{"compound": "Y2ReIr3", "space_group": "R-3m", "system": "face: (0 1 2)", "method": "r²SCAN", "surface energy γ of the (012) face with its energetically favored termination [J/m2]": 1.59}